Relaxed structures from a DFT study of CO2 adsorbed on bare Ti(0001)

They can include metastable forms and reference structures, such as a clean host or a free molecule. Learned potentials proposed many of the starting structures, and made any amorphous part.

A slab (CO2Ti64, net moment 10.4 μB), relaxed in rev-vdW-DF2 with the first 32 atoms held:
67
Lattice="11.6682 0 0 -5.8341 10.1049 0 0 0 23.9136" pbc="T T F"
Ti 0 1.684 4.982
Ti 2.917 1.684 4.982
Ti 5.834 1.684 4.982
Ti 8.751 1.684 4.982
Ti -1.459 4.211 4.982
Ti 1.459 4.211 4.982
Ti 4.375 4.211 4.982
Ti 7.293 4.211 4.982
Ti -2.917 6.737 4.982
Ti 0 6.737 4.982
Ti 2.917 6.737 4.982
Ti 5.834 6.737 4.982
Ti -4.375 9.262 4.982
Ti -1.459 9.262 4.982
Ti 1.459 9.262 4.982
Ti 4.375 9.262 4.982
Ti 1.459 0.842 7.287
Ti 4.375 0.842 7.287
Ti 7.293 0.842 7.287
Ti 10.209 0.842 7.287
Ti 0 3.369 7.287
Ti 2.918 3.369 7.287
Ti 5.834 3.369 7.287
Ti 8.751 3.369 7.287
Ti -1.459 5.895 7.287
Ti 1.459 5.895 7.287
Ti 4.375 5.895 7.287
Ti 7.293 5.895 7.287
Ti -2.917 8.421 7.287
Ti 0 8.421 7.287
Ti 2.918 8.421 7.287
Ti 5.834 8.421 7.287
Ti 2.988 1.73 9.62
Ti 8.663 1.705 9.646
Ti -0.137 1.775 9.636
Ti 7.402 4.275 9.635
Ti 5.802 6.659 9.642
Ti 0.033 6.758 9.639
Ti -4.369 9.104 9.634
Ti 5.838 1.649 9.68
Ti 1.464 4.101 9.716
Ti 4.344 4.245 9.678
Ti -1.353 4.262 9.726
Ti 2.968 6.739 9.68
Ti -2.823 6.814 9.73
Ti -1.561 9.329 9.716
Ti 1.473 9.32 9.679
Ti 4.429 9.305 9.671
Ti 1.327 0.76 11.636
Ti 5.95 3.432 11.747
Ti 10.107 0.844 11.802
Ti 8.836 3.377 11.808
Ti 1.471 5.88 11.772
Ti 7.339 5.954 11.801
Ti 5.785 8.328 11.793
Ti -0.007 8.427 11.768
Ti 2.902 8.419 11.817
Ti 7.292 0.85 11.902
Ti 4.435 0.925 11.95
Ti 3.03 3.367 11.944
Ti -1.396 5.926 11.875
Ti 4.383 5.886 11.898
Ti 0.09 3.302 12.027
Ti -2.927 8.524 12.035
C 2.767 1.594 13.037
O 2.707 0.208 13.156
O 1.536 2.234 13.155

A slab (CO2Ti64, net moment 3.2 μB), relaxed in vdW-DF2 with the first 32 atoms held:
67
Lattice="11.8977 0 0 -5.9488 10.3037 0 0 0 24.384" pbc="T T F"
Ti 0 1.717 5.08
Ti 2.975 1.717 5.08
Ti 5.949 1.717 5.08
Ti 8.924 1.717 5.08
Ti -1.487 4.294 5.08
Ti 1.487 4.294 5.08
Ti 4.461 4.294 5.08
Ti 7.436 4.294 5.08
Ti -2.975 6.869 5.08
Ti 0 6.869 5.08
Ti 2.975 6.869 5.08
Ti 5.949 6.869 5.08
Ti -4.461 9.445 5.08
Ti -1.487 9.445 5.08
Ti 1.487 9.445 5.08
Ti 4.461 9.445 5.08
Ti 1.487 0.859 7.43
Ti 4.461 0.859 7.43
Ti 7.436 0.859 7.43
Ti 10.41 0.859 7.43
Ti 0 3.435 7.43
Ti 2.975 3.435 7.43
Ti 5.949 3.435 7.43
Ti 8.924 3.435 7.43
Ti -1.487 6.011 7.43
Ti 1.487 6.011 7.43
Ti 4.461 6.011 7.43
Ti 7.436 6.011 7.43
Ti -2.975 8.586 7.43
Ti 0 8.586 7.43
Ti 2.975 8.586 7.43
Ti 5.949 8.586 7.43
Ti 8.836 1.736 9.836
Ti -0.142 1.81 9.826
Ti 3.028 1.752 9.811
Ti 7.536 4.351 9.827
Ti 5.917 6.79 9.832
Ti 0.031 6.888 9.833
Ti -4.453 9.28 9.824
Ti 5.945 1.689 9.865
Ti 1.493 4.192 9.912
Ti -1.388 4.346 9.914
Ti 4.432 4.315 9.864
Ti -2.881 6.938 9.917
Ti 3.02 6.867 9.867
Ti -1.578 9.505 9.911
Ti 1.498 9.497 9.866
Ti 4.514 9.485 9.864
Ti 1.319 0.756 11.868
Ti 10.296 0.858 12.037
Ti 9.009 3.448 12.042
Ti 6.064 3.499 11.987
Ti 1.501 6.003 12.014
Ti 7.487 6.071 12.036
Ti 5.892 8.485 12.028
Ti 0.002 8.591 12.011
Ti 2.957 8.582 12.047
Ti 7.423 0.867 12.122
Ti -1.425 6.042 12.112
Ti 4.463 5.99 12.12
Ti 4.525 0.949 12.182
Ti 3.094 3.434 12.177
Ti 0.08 3.371 12.254
Ti -2.986 8.682 12.26
C 2.812 1.62 13.294
O 2.743 0.218 13.41
O 1.564 2.261 13.411
